Calculated properties

crystal; symmetry; method; result
SrSn4Se5 (strontium tin selenide); Immm, #71; r2SCAN+rVV10 shifted to the HSE06 gap; "n_a(589 nm) 4.69; refractive index n_b at 589 nm 4.92; index of refraction along c at a wavelength of 589 nm 5.30"
double perovskite Ca3TeO6; -; r2SCAN shifted to the HSE06 gap; "refractive index (589 nm, nearly ⊥ ab plane) 1.83; refractive index n_b at 589 nm 1.84; index of refraction at 589 nm along a principal axis tilted 9° from a 1.85"